Calculated properties

the Ti + Pb system (two neutral atoms in free space) (most stable electronic state found, E = 0 for the dissociated atoms) was studied in scalar-relativistic ωB97M-V (remark: not checked against measurements), where its interatomic potential energy U(r) at r = 0.3 Å equals 10103.6 eV, its interatomic potential energy U(r) at r = 0.35 Å equals 6765.6 eV, its interatomic potential energy U(r) at r = 0.4 Å equals 4638.3 eV, its interatomic potential energy U(r) at r = 0.45 Å equals 3281.6 eV, its interatomic potential energy U(r) at r = 0.5 Å equals 2392.7 eV and its interatomic potential energy U(r) at r = 0.6 Å equals 1338.6 eV.
the Se + La system (two neutral atoms in free space) (most stable electronic state found, E = 0 for the dissociated atoms) was studied in scalar-relativistic CCSD(T) (remark: not checked against measurements; less sure, as one determinant describes the pair poorly), where its interatomic potential energy U(r) at r = 0.7 Å equals 922.0 eV and its interatomic potential energy U(r) at r = 1.5 Å equals 31.90 eV.
the Ca + Mo system (two neutral atoms in free space) (most stable electronic state found, E = 0 for the dissociated atoms) was studied in scalar-relativistic LDA (remark: not checked against measurements), where its interatomic potential energy U(r) at r = 0.25 Å equals 8870.4 eV, its interatomic potential energy U(r) at r = 0.3 Å equals 5876.0 eV, its interatomic potential energy U(r) at r = 0.35 Å equals 4045.4 eV, its interatomic potential energy U(r) at r = 0.4 Å equals 2794.9 eV, its interatomic potential energy U(r) at r = 0.45 Å equals 1999.5 eV and its interatomic potential energy U(r) at r = 0.5 Å equals 1473.6 eV.
Within scalar-relativistic LDA, the Ne + As system (two neutral atoms in free space) (most stable electronic state found, E = 0 for the dissociated atoms) (remark: not checked against measurements) is found to have an interatomic potential energy U(r) at r = 1 Å of 49.75 eV, an interatomic potential energy U(r) at r = 1.1 Å of 30.57 eV, an interatomic potential energy U(r) at r = 1.2 Å of 19.27 eV, an interatomic potential energy U(r) at r = 1.3 Å of 12.48 eV, an interatomic potential energy U(r) at r = 1.4 Å of 8.332 eV and an interatomic potential energy U(r) at r = 1.5 Å of 5.741 eV.
Within scalar-relativistic CCSD(T), an isolated pair of neutral Pt atoms (lowest electronic state found, relative to the separate atoms) (remark: not checked against measurements; lacks spin-orbit coupling, which matters here) is found to have an interatomic potential energy U(r) at r = 1.2 Å of 127.9 eV, an interatomic potential energy U(r) at r = 1.3 Å of 81.14 eV, an interatomic potential energy U(r) at r = 1.4 Å of 49.95 eV, an interatomic potential energy U(r) at r = 1.5 Å of 30.06 eV, an interatomic potential energy U(r) at r = 1.6 Å of 17.39 eV and an interatomic potential energy U(r) at r = 1.8 Å of 4.062 eV.
Within scalar-relativistic LDA, the Li + S system (two neutral atoms in free space) (most stable electronic state found, E = 0 for the dissociated atoms) (remark: not checked against measurements) is found to have an interatomic potential energy U(r) at r = 0.05 Å of 9861.8 eV, an interatomic potential energy U(r) at r = 0.07 Å of 6305.8 eV, an interatomic potential energy U(r) at r = 0.1 Å of 3761.8 eV, an interatomic potential energy U(r) at r = 0.125 Å of 2649.3 eV, an interatomic potential energy U(r) at r = 0.15 Å of 1960.1 eV and an interatomic potential energy U(r) at r = 0.2 Å of 1195.0 eV.
Within scalar-relativistic r²SCAN, the Cl + Hg system (two neutral atoms in free space) (most stable electronic state found, E = 0 for the dissociated atoms) (remark: not checked against measurements) is found to have an interatomic potential energy U(r) at r = 2.2 Å of -1.064 eV.
the Mg + Br system (two neutral atoms in free space) (most stable electronic state found, E = 0 for the dissociated atoms) was studied in scalar-relativistic LDA (remark: not checked against measurements; the basis may hold a barely bound electron too tightly), where its interatomic potential energy U(r) at r = 0.6 Å equals 502.0 eV.
the Hf + Re system (two neutral atoms in free space) (most stable electronic state found, E = 0 for the dissociated atoms) was studied in scalar-relativistic PBE0 (remark: not checked against measurements), where its interatomic potential energy U(r) at r = 1 Å equals 259.1 eV.
Within scalar-relativistic PBE0, the Nb + W system (two neutral atoms in free space) (most stable electronic state found, E = 0 for the dissociated atoms) (remark: not checked against measurements) is found to have an interatomic potential energy U(r) at r = 0.35 Å of 10172.1 eV, an interatomic potential energy U(r) at r = 0.4 Å of 6975.8 eV, an interatomic potential energy U(r) at r = 0.45 Å of 4888.6 eV, an interatomic potential energy U(r) at r = 0.5 Å of 3442.6 eV, an interatomic potential energy U(r) at r = 0.6 Å of 1813.2 eV and an interatomic potential energy U(r) at r = 0.7 Å of 1031.9 eV.
the Be + Zn system (two neutral atoms in free space) (most stable electronic state found, E = 0 for the dissociated atoms) was studied in scalar-relativistic LDA (remark: not checked against measurements), where its interatomic potential energy U(r) at r = 0.1 Å equals 8508.8 eV, its interatomic potential energy U(r) at r = 0.125 Å equals 5925.7 eV, its interatomic potential energy U(r) at r = 0.15 Å equals 4309.2 eV, its interatomic potential energy U(r) at r = 0.2 Å equals 2457.5 eV, its interatomic potential energy U(r) at r = 0.25 Å equals 1508.0 eV and its interatomic potential energy U(r) at r = 0.3 Å equals 985.5 eV.
the He + Cd system (two neutral atoms in free space) (most stable electronic state found, E = 0 for the dissociated atoms) was studied in scalar-relativistic PBE0 (remark: not checked against measurements), where its interatomic potential energy U(r) at r = 0.7 Å equals 78.72 eV, its interatomic potential energy U(r) at r = 0.8 Å equals 50.69 eV, its interatomic potential energy U(r) at r = 0.9 Å equals 33.18 eV, its interatomic potential energy U(r) at r = 1 Å equals 21.92 eV, its interatomic potential energy U(r) at r = 1.1 Å equals 14.66 eV and its interatomic potential energy U(r) at r = 1.2 Å equals 9.962 eV.
the Fe + Tc system (two neutral atoms in free space) (most stable electronic state found, E = 0 for the dissociated atoms) was studied in scalar-relativistic LDA (remark: not checked against measurements), where its interatomic potential energy U(r) at r = 1.2 Å equals 28.23 eV, its interatomic potential energy U(r) at r = 1.3 Å equals 13.32 eV, its interatomic potential energy U(r) at r = 1.4 Å equals 4.653 eV, its interatomic potential energy U(r) at r = 1.5 Å equals -0.113 eV, its interatomic potential energy U(r) at r = 1.6 Å equals -2.559 eV and its interatomic potential energy U(r) at r = 1.8 Å equals -4.213 eV.
the B + Na system (two neutral atoms in free space) (most stable electronic state found, E = 0 for the dissociated atoms) was studied in scalar-relativistic CCSD(T) (remark: not checked against measurements), where its interatomic potential energy U(r) at r = 0.6 Å equals 101.8 eV, its interatomic potential energy U(r) at r = 0.7 Å equals 60.41 eV, its interatomic potential energy U(r) at r = 0.8 Å equals 37.65 eV, its interatomic potential energy U(r) at r = 0.9 Å equals 24.77 eV, its interatomic potential energy U(r) at r = 1 Å equals 17.13 eV and its interatomic potential energy U(r) at r = 1.1 Å equals 12.31 eV.
Within scalar-relativistic ωB97M-V, the Cd + Pt system (two neutral atoms in free space) (most stable electronic state found, E = 0 for the dissociated atoms) (remark: not checked against measurements; lacks spin-orbit coupling, which matters here) is found to have an interatomic potential energy U(r) at r = 1.1 Å of 189.7 eV, an interatomic potential energy U(r) at r = 1.2 Å of 123.2 eV, an interatomic potential energy U(r) at r = 1.3 Å of 80.10 eV, an interatomic potential energy U(r) at r = 1.4 Å of 52.05 eV, an interatomic potential energy U(r) at r = 1.5 Å of 33.57 eV and an interatomic potential energy U(r) at r = 1.6 Å of 21.24 eV.
the Rb + Zr system (two neutral atoms in free space) (most stable electronic state found, E = 0 for the dissociated atoms) was studied in scalar-relativistic r²SCAN (remark: not checked against measurements), where its interatomic potential energy U(r) at r = 0.3 Å equals 9298.7 eV, its interatomic potential energy U(r) at r = 0.35 Å equals 6200.3 eV, its interatomic potential energy U(r) at r = 0.4 Å equals 4336.9 eV, its interatomic potential energy U(r) at r = 0.45 Å equals 3171.5 eV, its interatomic potential energy U(r) at r = 0.5 Å equals 2284.9 eV and its interatomic potential energy U(r) at r = 0.6 Å equals 1235.5 eV.
Within scalar-relativistic PBE0, the Ga + Au system (two neutral atoms in free space) (most stable electronic state found, E = 0 for the dissociated atoms) (remark: not checked against measurements) is found to have an interatomic potential energy U(r) at r = 1.4 Å of 29.58 eV, an interatomic potential energy U(r) at r = 1.5 Å of 17.54 eV, an interatomic potential energy U(r) at r = 1.6 Å of 9.792 eV, an interatomic potential energy U(r) at r = 1.8 Å of 1.615 eV, an interatomic potential energy U(r) at r = 2 Å of -1.658 eV and an interatomic potential energy U(r) at r = 2.2 Å of -2.822 eV.
Within scalar-relativistic ωB97M-V, the Ca + Os system (two neutral atoms in free space) (most stable electronic state found, E = 0 for the dissociated atoms) (remark: not checked against measurements; lacks spin-orbit coupling, which matters here) is found to have an interatomic potential energy U(r) at r = 1 Å of 137.1 eV, an interatomic potential energy U(r) at r = 1.1 Å of 84.91 eV, an interatomic potential energy U(r) at r = 1.2 Å of 52.67 eV, an interatomic potential energy U(r) at r = 1.3 Å of 32.28 eV, an interatomic potential energy U(r) at r = 1.4 Å of 19.37 eV and an interatomic potential energy U(r) at r = 1.5 Å of 11.36 eV.
the Br + Nb system (two neutral atoms in free space) (most stable electronic state found, E = 0 for the dissociated atoms) was studied in scalar-relativistic Hartree-Fock (remark: not checked against measurements), where its interatomic potential energy U(r) at r = 2.2 Å equals -1.933 eV.
Within scalar-relativistic MP2, the Si + Ta system (two neutral atoms in free space) (most stable electronic state found, E = 0 for the dissociated atoms) (remark: not checked against measurements) is found to have an interatomic potential energy U(r) at r = 0.25 Å of 9588.6 eV, an interatomic potential energy U(r) at r = 0.3 Å of 6085.2 eV, an interatomic potential energy U(r) at r = 0.5 Å of 1457.0 eV, an interatomic potential energy U(r) at r = 0.6 Å of 793.2 eV, an interatomic potential energy U(r) at r = 0.7 Å of 465.5 eV and an interatomic potential energy U(r) at r = 0.8 Å of 290.5 eV.
the Ni + Sr system (two neutral atoms in free space) (most stable electronic state found, E = 0 for the dissociated atoms) was studied in scalar-relativistic r²SCAN (remark: not checked against measurements), where its interatomic potential energy U(r) at r = 1.2 Å equals 38.36 eV, its interatomic potential energy U(r) at r = 1.3 Å equals 22.81 eV, its interatomic potential energy U(r) at r = 1.4 Å equals 13.08 eV, its interatomic potential energy U(r) at r = 1.5 Å equals 7.063 eV, its interatomic potential energy U(r) at r = 1.6 Å equals 3.398 eV and its interatomic potential energy U(r) at r = 1.8 Å equals -0.092 eV.
Within scalar-relativistic Hartree-Fock, the Zn + Au system (two neutral atoms in free space) (most stable electronic state found, E = 0 for the dissociated atoms) (remark: not checked against measurements) is found to have an interatomic potential energy U(r) at r = 0.35 Å of 8247.2 eV, an interatomic potential energy U(r) at r = 0.4 Å of 5626.9 eV, an interatomic potential energy U(r) at r = 0.45 Å of 3971.4 eV, an interatomic potential energy U(r) at r = 0.5 Å of 2857.1 eV, an interatomic potential energy U(r) at r = 0.6 Å of 1500.1 eV and an interatomic potential energy U(r) at r = 0.7 Å of 827.5 eV.
Within scalar-relativistic PBE0, the Ar + W system (two neutral atoms in free space) (most stable electronic state found, E = 0 for the dissociated atoms) (remark: not checked against measurements; lacks spin-orbit coupling, which matters here) is found to have an interatomic potential energy U(r) at r = 2.8 Å of 0.249 eV, an interatomic potential energy U(r) at r = 3 Å of 0.139 eV and an interatomic potential energy U(r) at r = 3.25 Å of 0.066 eV.
Within scalar-relativistic LDA, the Cu + Sn system (two neutral atoms in free space) (most stable electronic state found, E = 0 for the dissociated atoms) (remark: not checked against measurements) is found to have an interatomic potential energy U(r) at r = 0.7 Å of 662.3 eV, an interatomic potential energy U(r) at r = 0.8 Å of 405.2 eV, an interatomic potential energy U(r) at r = 0.9 Å of 254.2 eV, an interatomic potential energy U(r) at r = 1 Å of 158.9 eV, an interatomic potential energy U(r) at r = 1.1 Å of 97.93 eV and an interatomic potential energy U(r) at r = 1.2 Å of 60.24 eV.
Within scalar-relativistic r²SCAN, the Fe + Br system (two neutral atoms in free space) (most stable electronic state found, E = 0 for the dissociated atoms) (remark: not checked against measurements) is found to have an interatomic potential energy U(r) at r = 0.25 Å of 9429.9 eV, an interatomic potential energy U(r) at r = 0.3 Å of 6200.1 eV, an interatomic potential energy U(r) at r = 0.35 Å of 4188.2 eV, an interatomic potential energy U(r) at r = 0.4 Å of 2844.2 eV, an interatomic potential energy U(r) at r = 0.45 Å of 2002.9 eV and an interatomic potential energy U(r) at r = 0.5 Å of 1460.2 eV.
Within scalar-relativistic ωB97M-V, the K + As system (two neutral atoms in free space) (most stable electronic state found, E = 0 for the dissociated atoms) (remark: not checked against measurements) is found to have an interatomic potential energy U(r) at r = 0.5 Å of 1187.5 eV, an interatomic potential energy U(r) at r = 0.6 Å of 652.3 eV, an interatomic potential energy U(r) at r = 0.7 Å of 393.5 eV, an interatomic potential energy U(r) at r = 0.8 Å of 254.8 eV, an interatomic potential energy U(r) at r = 0.9 Å of 169.3 eV and an interatomic potential energy U(r) at r = 1 Å of 112.8 eV.
an isolated pair of neutral Be and Ne atoms (lowest electronic state found, relative to the separate atoms) was studied in scalar-relativistic LDA (remark: not checked against measurements), where its interatomic potential energy U(r) at r = 0.05 Å equals 8352.5 eV, its interatomic potential energy U(r) at r = 0.07 Å equals 5363.9 eV, its interatomic potential energy U(r) at r = 0.1 Å equals 3232.5 eV, its interatomic potential energy U(r) at r = 0.125 Å equals 2286.6 eV, its interatomic potential energy U(r) at r = 0.15 Å equals 1684.7 eV and its interatomic potential energy U(r) at r = 0.2 Å equals 993.0 eV.
Within scalar-relativistic PBE0, the Ti + Ge system (two neutral atoms in free space) (most stable electronic state found, E = 0 for the dissociated atoms) (remark: not checked against measurements) is found to have an interatomic potential energy U(r) at r = 0.25 Å of 7666.1 eV, an interatomic potential energy U(r) at r = 0.3 Å of 4970.9 eV, an interatomic potential energy U(r) at r = 0.35 Å of 3410.6 eV, an interatomic potential energy U(r) at r = 0.4 Å of 2437.8 eV, an interatomic potential energy U(r) at r = 0.45 Å of 1710.9 eV and an interatomic potential energy U(r) at r = 0.5 Å of 1214.0 eV.
an isolated pair of neutral Ru and Re atoms (lowest electronic state found, relative to the separate atoms) was studied in scalar-relativistic LDA (remark: not checked against measurements), where its interatomic potential energy U(r) at r = 0.8 Å equals 646.5 eV, its interatomic potential energy U(r) at r = 0.9 Å equals 377.6 eV and its interatomic potential energy U(r) at r = 1 Å equals 222.7 eV.
an isolated pair of neutral Ne and Na atoms (lowest electronic state found, relative to the separate atoms) was studied in scalar-relativistic PBE0 (remark: not checked against measurements), where its interatomic potential energy U(r) at r = 0.35 Å equals 786.5 eV, its interatomic potential energy U(r) at r = 0.4 Å equals 553.2 eV, its interatomic potential energy U(r) at r = 0.45 Å equals 399.0 eV, its interatomic potential energy U(r) at r = 0.5 Å equals 295.1 eV, its interatomic potential energy U(r) at r = 0.6 Å equals 174.6 eV and its interatomic potential energy U(r) at r = 0.7 Å equals 115.5 eV.
Within scalar-relativistic MP2, an isolated pair of neutral Ru and Pt atoms (lowest electronic state found, relative to the separate atoms) (remark: not checked against measurements; lacks spin-orbit coupling, which matters here; less sure, as one determinant describes the pair poorly) is found to have an interatomic potential energy U(r) at r = 2.2 Å of -2.910 eV.
Within scalar-relativistic Hartree-Fock, the H + C system (two neutral atoms in free space) (most stable electronic state found, E = 0 for the dissociated atoms) (remark: not checked against measurements) is found to have an interatomic potential energy U(r) at r = 0.25 Å of 129.7 eV, an interatomic potential energy U(r) at r = 0.3 Å of 90.46 eV, an interatomic potential energy U(r) at r = 0.35 Å of 63.83 eV, an interatomic potential energy U(r) at r = 0.4 Å of 45.13 eV, an interatomic potential energy U(r) at r = 0.45 Å of 31.76 eV and an interatomic potential energy U(r) at r = 0.5 Å of 22.07 eV.